DFT results

Compound; Symmetry; System; Theory; Result
LaPdScTe3; P2_1/m; -; HSE06 with spin–orbit coupling; "equilibrium electron-hole pair density of the undoped crystal at 300 K 2.3e+19 cm⁻³; equilibrium electron-hole pair density of the undoped crystal at 600 K 3.7e+19 cm⁻³; equilibrium electron-hole pair density of the undoped crystal at 900 K 5.9e+19 cm⁻³"
apatite-type Sr5(AsO4)3Cl; -; -; r2SCAN meta-GGA; "electron Fröhlich coupling constant 3.03; electron polaron binding energy 131 meV; polaron effective mass m*_p (electron) 0.86 m₀; ⟨ħω_LO⟩ 42 meV"
Mg5ZnN4; Pmmn; hole carriers; HSE06 with spin–orbit coupling; "900 K Seebeck coefficient when doped to 1e+18 carriers per cubic centimeter 772 μV/K; 900 K Seebeck coefficient when doped to 1e+19 carriers per cubic centimeter 573 μV/K; 900 K Seebeck coefficient when doped to 1e+20 carriers per cubic centimeter 375 μV/K; 900 K Seebeck coefficient when doped to 1e+21 carriers per cubic centimeter 178 μV/K"
Cu2WTe4; I-42m; -; HSE06 with spin–orbit coupling; "σ/τ (undoped, 600 K) 0.00062 ×10¹⁸ per Ω m s; σ/τ (undoped, 900 K) 0.027 ×10¹⁸ per Ω m s"